With LDA, we obtain for Ti10B5CSi4 (Pm) (remark: doubtful: it includes the strain energy of another functional's geometry) a ΔH_mix relative to Ti₅C₃Si₂ (R3̄m) and Ti₅B₃Si₂ (R3̄m) of -0.030 meV atom⁻¹.
With r²SCAN+D3(BJ)-ATM, we obtain for Ti₁₀BC₅Si₄ (#10) (remark: doubtful: it includes the strain energy of another functional's geometry) a ΔH_mix relative to Ti₅C₃Si₂ (R3̄m) and Ti₅B₃Si₂ (R3̄m) of -6.948 meV atom⁻¹.